Calculated properties

Task: estimate the ωB97X-D3(BJ) result for gaseous Co(PF3)3⁺ (triplet, cation of: tris(trifluorophosphine)cobalt).
Answer: ZPE correction 0.879 eV

Task: estimate the r2SCAN on r2SCAN+rVV10 geometries result for the reaction Sr-O + H2O → Sr-OH + H-O of one molecule with one Sr-O bond in SrTiO₃ (amorphous) (at one 2.59 Å bond picked as typical, with the attacked Sr bonded to 7 O, and the leaving O to 1 Ti and 3 Sr at angles of 89°, 97° and 110° to the bond) (remark: the same calculation in r2SCAN+rVV10 missed its lab check on reaction energies; a learned potential made the glass; other bonds change too; the search is unsure in glasses with a metal; the attacked bond doesn't fully break).
Answer: E(product) − E(empty glass) − E(free molecule) 0.27 eV

Task: estimate the PBEsol result for layered hexagonal (held flat) GaN with Gd on 16.7% of the cation sites (clamped to the wurtzite phase's (0001) plane at -3% biaxial strain, one quasi-random Ga40Gd8N48 cell) (remark: not checked against measurements).
Answer: cell length a 3.194 angstrom and lattice constant c 5.968 angstrom

Q: What does B2GP-PLYP-D3(BJ)//ωB97X-D3(BJ) give for the gas-phase dissociative electron attachment e⁻ + Al(iPr)3 → Al(iPr)2⁻ + iPr (remark: not checked against measurements)?
A: The thermochemical threshold E_th(0 K) is 1.98 eV.